Compound & Space group & Method & Remark & Bulk modulus B [GPa] \\
\hline
tetragonal HgMgSi$_2$P$_4$ & I$\bar{4}$ & PET-OMAD-S+D3(BJ) (machine-learned potential) & - & 85 \\
tetragonal Ga$_2$Co$_3$Fe & P4/mmm & PET-OMat-S (machine-learned potential) & - & 174 \\
tetragonal CrW$_4$V$_5$ & P4/mmm & DFT (PBEsol) & - & 258 \\
tetragonal GaSc$_6$N$_7$ & I4/mmm & PET-OMat-S (machine-learned potential) & - & 195 \\
monoclinic CrCs$_4$Se$_2$S$_2$ & C2 & PET-OMat-S (machine-learned potential) & - & 12 \\
orthorhombic AlNiCeSi$_3$ & Cmcm & PET-OMat-S (machine-learned potential) & doubtful: it relaxed to a cell whose proportions differ from the given one's by over 8% & 98 \\
monoclinic GaAlCuAgSe$_4$ & Pm & PET-MAD-S 1.6 (machine-learned potential) & - & 61 \\
monoclinic Pt$_2$HfS$_2$Se$_4$ & C2/m & SevenNet-l3i5+D3(BJ) (machine-learned potential) & - & 50 \\